Simulation summary

Zr atom inserted into amorphous WN, largest interstitial voids as initial sites, relaxed, arithmetic mean over sites | PBEsol on r2SCAN geometries (remark: not checked against measurements; a learned potential made the glass) | solution energy (against bulk Zr) -2.81 eV
tungstenite (tungsten(IV) sulfide) (P6_3/mmc), sulfur divacancy (v_S–v_S), 2H polytype, at the measured lattice, charge 0, atom: W with 4 S at 2.39 Å and 2 W at 2.83 Å, 2.3 Å from the defect | HSE06 ΔSCF on r2SCAN geometries (remark: such values missed their lab check, which had only other elements) | core-level W 4f binding-energy shift (relative to the perfect crystal) -0.10 eV